Calculated properties

Formula & System & Theory & Remark & Result \\
\hline
amorphous HfO2 with 6.7 OH per nm² & reaction O-H* + Hf(NEtMe)4 → O-Hf(NEtMe)3* + HNEtMe (Hf(NEtMe)4 = tetrakis(ethylmethylamido)hafnium) at a full inhibitor layer of bis(dimethylamino)dimethylsilane (bound by SiMe2(NMe2)2 + H* → SiC4H12N* + C2H7N; 1.7 per nm²), 1.19 nm² cell, gas at 10 Pa & transition-state theory on ωB97M-V//r2SCAN+rVV10 & not checked against measurements; a surface atom is drawn up, over an unknown barrier; an unconfirmed saddle; one patch of a glass that a learned potential made; with estimated vibrations & log10 of the rate constant of the reaction from the adsorbed state in s⁻¹ (250 °C) -5.7; log10 of the reverse rate constant in s⁻¹ (250 °C) 2.1; log10 of the reaction probability per collision (250 °C) -15.9 \\
bare W(110) & reaction Ru(tmm)(CO)3 → C7H5O3Ru* + H* (by C-H scission; Ru(tmm)(CO)3 = tricarbonyl(trimethylenemethane)ruthenium) at a full inhibitor layer of aniline (bound by aniline → C6H6N* + ½ H2; 2.7 per nm²), 1.48 nm² cell, gas at 10 Pa & transition-state theory on rev-vdW-DF2//r2SCAN+rVV10 & not checked against measurements; an unconfirmed saddle; with estimated vibrations & log10 of the rate constant of the reaction from the adsorbed state in s⁻¹ (250 °C) -2.6 \\
Cu (111), bare & reaction [CH3S]* + Ru(tmm)(CO)3 → [CH3S]Ru(tmm)(CO)2* + CO (Ru(tmm)(CO)3 = tricarbonyl(trimethylenemethane)ruthenium) at a full inhibitor layer of methanethiol (bound by MeSH → CH3S* + ½ H2; 6.1 per nm²), supercell area 1.48 nm², p$_{gas}$ = 10 Pa & transition-state theory on rev-vdW-DF2//r2SCAN+rVV10 & not checked against measurements; an unconfirmed saddle; with estimated vibrations & log10 of the rate constant of the reaction from the adsorbed state in s⁻¹ (250 °C) -6.7; log10 of the reaction probability per collision (250 °C) -20.8 \\
Ru (0001), bare & reaction CoCp2 → Co(C5H5)* + C5H5* (CoCp2 = bis(cyclopentadienyl)cobalt) at a full inhibitor layer of butanethiol (bound by BuSH → C4H9S* + ½ H2; 5.7 per nm²), supercell area 1.57 nm², p$_{gas}$ = 10 Pa & transition-state theory on rev-vdW-DF2//r2SCAN+rVV10 & not checked against measurements; from a constrained structure, not a true saddle; the inhibitors move aside, over an unknown barrier; with estimated vibrations & log10 of the rate constant of the reaction from the adsorbed state in s⁻¹ (250 °C) -38.1 \\